We ran r2SCAN+rVV10 on a freestanding ZrO₂ membrane with (110) faces and 8 cation layers, derived from the monoclinic P21/c polymorph (biaxial strain ε = +1.5%, bare surfaces) (remark: not checked against measurements) and found that its effective coordination number in cation layer 1 (counted from the surface, mean of both faces) is 5.3, its effective coordination number in cation layer 2 (counted from the surface, mean of both faces) is 6.4, its effective coordination number in cation layer 3 (counted from the surface, mean of both faces) is 6.6 and its effective coordination number in cation layer 4 (counted from the surface, mean of both faces) is 6.6. We ran optB88-vdW on rev-vdW-DF2 geometries on an ordered monolayer of the carboxylic acid C3H6O2 (R-COOH → RCOO* + H*, R = ethyl, H* on a surface anion) on pristine α-Al₂O₃(0001) (2.56 molecules/nm², 1 per cell) (remark: this kind of calculation missed its lab check; such changes were mostly too negative) and found that its change in work function on coating (the step in the vacuum level, with no band bending) is -0.48 eV. We ran PBEsol on r2SCAN geometries on vacancy-assisted Si migration in Os (P6₃/mmc, no. 194) (substitutional on the Os site, paired with V_Os) (remark: the same calculation in r2SCAN missed its lab check on differences between solutes) and found that its activation energy of diffusion with equilibrium vacancies is 5.61 eV and its activation energy of diffusion at a fixed vacancy concentration is 2.13 eV. We ran ωB97M-V//ωB97X-D3(BJ) on the gas-phase dissociation HfMeCl⁻ → HfCl + CH3⁻ (remark: not checked against measurements) and found that its dissociation energy at 0 K is 3.82 eV. We ran rev-vdW-DF2//r2SCAN+rVV10 on the reaction [C2H3O2]* + Ru(cymene)(chd) → [C2H3O2]Ru(cymene)* + chd (Ru(cymene)(chd) = (1,3-cyclohexadiene)(p-cymene)ruthenium) at a full inhibitor layer of acetic acid (bound by AcOH → C2H3O2* + ½ H2; 7.6 per nm²) on bare Ru(0001) slab (A = 1.57 nm² per cell) (remark: not checked against measurements; from a constrained structure, not a true saddle; the constraint may raise the top) and found that its transition-state energy (relative to the separated reactants) is 2.86 eV and its activation barrier (from the adsorbed state) is 3.34 eV. We ran transition-state theory on optB88-vdW//r2SCAN+rVV10 on the reaction N-H* + Hf(NMe2)4 → N-Hf(NMe2)3* + HNMe2 (Hf(NMe2)4 = tetrakis(dimethylamido)hafnium) on a-Si₂N₂O surface with 1.7 NH₂ nm⁻², 3.4 OH nm⁻² and 3.4 NH nm⁻² (A = 1.18 nm², P = 10 Pa) (remark: r2SCAN+rVV10 missed its lab check on sticking probabilities; crowded by its periodic images; its edge-sharing tetrahedra may be unusually reactive; one patch of a glass that a learned potential made; the adsorbed molecule has a nearly broken bond; the saddle may be that of another motion; the slab has a lower form; with estimated vibrations) and found that its log10 of the rate constant of the reaction from the adsorbed state in s⁻¹ (250 °C) is 8.0. We ran scalar-relativistic ωB97M-V on a free pair of neutral chlorine and niobium atoms (b = 0 trajectory on the lowest electronic state found, as a function of relative translational energy) (remark: not checked against measurements) and found that its distance of closest approach (at 1000 eV) is 0.544 Å and its distance of closest approach (at 3000 eV) is 0.3717 Å. We ran LAK on r2SCAN geometries on a Zn atom (bonded to 4 O; 2.93 Å from the defect) at interstitial H (charge -1; as H on metal; nearest metals Zn at 1.7 Å, In at 1.8 Å, Zn at 2.9 Å, In at 3.2 Å and Ga at 3.3 Å) in low-density amorphous structure of InGaZnO₄ at 4.75 grams per cubic centimetre (remark: such values missed their lab check; a learned potential made the glass; usually not the lowest form at this charge) and found that its quadrupole coupling C_Q of ⁶⁷Zn is 33.4 MHz. When Ti(C₂H₄)Cl₃* decomposition to TiCl₃* + C₂H₄* on an Al-terminated γ-TiAl(110) slab is calculated with harmonic transition-state theory on r2SCAN+rVV10//rev-vdW-DF2 (remark: the same calculation in rev-vdW-DF2 missed its lab check on barriers; the energy of spin polarization is rev-vdW-DF2's; the slab's lower magnetic state isn't used), the log10 of the backward rate constant in s⁻¹ (300 °C, per site at unit coverages) is 11.2. When the 11 O atoms (those within 4 Å of the defect) at interstitial H (charge -1; as H on metal; nearest metals Zn at 1.7 Å, Zn at 1.9 Å, In at 2.5 Å, Zn at 2.6 Å and Zn at 2.7 Å) in amorphous In-Zn-O with In:Zn = 1:5 is calculated with r²SCAN (remark: not checked against measurements; a learned potential made the glass; usually not the lowest form at this charge; without the cell's charged background, about 0.2 eV higher per unit of positive charge), the mean initial-state O 1s binding-energy shift (relative to the same atoms without the defect) is 0.04 eV. When Zn single atom on defective free-standing 1H-TaS₂ monolayer with one missing Ta atom (at its final position after adsorption) is calculated with rev-vdW-DF2, the Bader charge of Zn is 0.77 e, the Hirshfeld moment of Zn is 0.00 μB, the net spin moment is 0 μB and the shortest Zn-S distance is 2.19 Å. When Pt in an interstitial position in α-quartz SiO₂ (P3₂21, no. 154) (in the q = +2 charge state) is calculated with r²SCAN, the Bader charge of O (one atom 3.3 Å from the defect's centre) is -1.61 e, the Bader charge of Si (one atom 3.3 Å from the defect's centre) is 3.22 e, the Bader charge of O (one atom 3.4 Å from the defect's centre) is -1.61 e, the Bader charge of Si (one atom 3.4 Å from the defect's centre) is 3.23 e and the Bader charge of O (one atom 3.6 Å from the defect's centre) is -1.61 e. When a Ga vacancy with added 3 H near the interface of amorphous SiO2 on amorphous InGaZnO4 (model 2) (z = 2.4 Å into amorphous InGaZnO₄, with z = 0 at interface 1) is calculated with HSE (remark: one site in one model), the net spin moment (charge state 0) is 0.00 μB. We ran r2SCAN + T-matrix and Boltzmann transport on Pt on In's site in bixbyite In2O3 (Ia-3) (S6-symmetric In site, charge +1, no free-carrier scattering) (remark: this method missed its lab check on dopants that give free carriers; the defect's scattering is probably a little low) and found that its threshold defect concentration (lowering the lattice thermal conductivity at 300 K by 10%) is 1.8e+20 cm⁻³. We ran ωB97M-V//ωB97X-D3(BJ) on the gas-phase dissociative electron attachment e⁻ + Ge(OEt)3 → Ge(OEt)2 + OEt⁻ (remark: not checked against measurements) and found that its thermochemical threshold energy at 0 K is -0.17 eV. We ran r2SCAN+rVV10 on the etch step PF3(g) → F (on 2 Zn) + PF2 (on 1 O and 1 Zn) (PF3 breaking its P-F bond) on bare wurtzite ZnO(10-10) (1.34 nm² cell) (remark: the saddle covers only a later part of the step; charges from the smooth valence density) and found that its Bader charge of the reacting Zn atom at the transition state is 1.33 e, its Bader charge of the reacting O atom at the transition state is -1.44 e, its Bader charge of the reacting P atom at the transition state is 2.33 e and its Bader charge of the reacting F atom at the transition state is -0.74 e.